corundum (aluminium oxide), Zn$_{\mathrm{Al}}$ defect, most favourable atomic arrangement for each defect charge by HSE06 (remark: not checked against measurements) → relaxation volume (charge +1, Fermi level at the valence band top) 4.6 Å³, relaxation volume (charge +1, Fermi level at the conduction band bottom) 12.8 Å³
OH-terminated α-cristobalite SiO$_2$(101), 4.9 single SiOH/nm², reaction O-Hf(OEt)3* → O-Hf(OH)(OEt)2* + CH2=CH2 (alkene elimination; following O-H* + Hf(OEt)4 → O-Hf(OEt)3* + EtOH; the grafted Hf is bonded to one O and one OH of the surface), lateral cell area of 1.63 nm² by ωB97M-V//r2SCAN+rVV10 (remark: not checked against measurements) → activation barrier (from an intermediate) 2.49 eV, reverse barrier (from the adsorbed products) 1.47 eV
ε-NiIn (P6/mmm), r2SCAN-optimized geometry by LAK → mean Fermi velocity 7.44 ×10⁵ m/s
a-InGaO (In:Ga = 1:5), In atom (neighbours O at 2.08, 2.09, 2.14, 2.19 and 2.43 Å; nearest metal Ga at 3.33 Å; 3.09 Å from the defect) at interstitial H (charge 0; as H on metal; nearest metals Ga at 2.1 Å, Ga at 2.2 Å, Ga at 2.9 Å, Ga at 2.9 Å and In at 3.1 Å) by HSE06 on r2SCAN geometries (remark: a learned potential made the glass; the structure isn't a minimum in HSE06; this method's Ga and In couplings were 30 to 70% too small in two measured radicals; the isotropic part lacks core polarization; this form is never the stable one in HSE06) → isotropic ¹¹⁵In hyperfine coupling -41.1 MHz, principal ¹¹⁵In hyperfine value (smallest in size) -39.9 MHz, principal ¹¹⁵In hyperfine value (middle in size) -40.2 MHz, principal ¹¹⁵In hyperfine value (largest in size) -43.1 MHz